Computed values

Formula & Symmetry & Case & Method & Remark & Isotropic ¹³C hyperfine coupling a [MHz] & Axial ¹³C hyperfine coupling b (A∥ = a + 2b) [MHz] & Net spin on the atom (in its Voronoi cell) [electrons] \\
\hline
diamond (C) & - & substitutional mercury atom (HgC), charge -1, spin 1/2, about C3v symmetry, nucleus: C with 4 C at 1.52 to 1.55 Å, 5.39 Å from the atom with the most spin, mean of 3 alike & PBEsol on HSE06 geometries & a mean over unlike nuclei or directions & 13.1 & 1.56 & 0.012 \\
3C-SiC & F-43m & C on Si's site next to interstitial H, 3C polytype, charge 0, spin 1/2, about C3v symmetry, nucleus: C with 1 C at 1.57 Å and 3 Si at 1.90 to 1.95 Å, 1.57 Å from the atom with the most spin, mean of 3 alike & DD-PBE0 on HSE06 geometries & - & -10.5 & 1.76 & 0.017 \\